First-principles data

According to PBE+D3(BJ), trigonal ScBP2 (space group P-3m1) (+1.5% uniaxial strain along [0001], other dimensions held) has a density of states N(E) averaged over approximately EF ± 0.2 eV of 0.481 states/eV per atom, a strain energy of 2.778 meV per atom and a uniaxial tensile stress (negative in compression) of 4.123 GPa. According to SCAN, trigonal ordered In0.5Ga0.5AlSe3 (space group P-3m1) has a density of states N(E) averaged over approximately EF ± 0.2 eV of 0.370 states/eV per atom.